Calculated properties

Formula	Case	Theory	Remark	Result
non-defective Si-O bond near the SiO2-on-4H-SiC interface (polar faces)	1.7 Å into the amorphous SiO2 from interface 1, the Si face, (0001), of 4H-SiC against SiO2, total charge 0, reaction: among the atoms of Si-O + HF, a step that breaks F-H and forms Si-F and O-H	RPBE	one path at one site in one model; a more direct path may be much lower; not checked against measurements	energy of the transition state relative to the neutral site alone and HF in the gas 1.93 eV
vacant O site near the interface of SiO2 on the (001) surface of Si0.5Ge0.5 strained to Si	5.7 Å into the amorphous SiO2 from interface 1, total charge 0, reaction: Si-Si + HF → Si-F + H-Si	RPBE	one path at one site in one model; not checked against measurements	energy of the transition state relative to the neutral site alone and HF in the gas 1.88 eV; energy of the final state relative to the neutral site alone and HF in the gas -1.16 eV